| Crystal | Symmetry | Method | Longest F–X distance (X = first-shell neighbor) [Å] |
|---|---|---|---|
| K2TeOF4 | Cmcm | r2SCAN meta-GGA | 2.072 |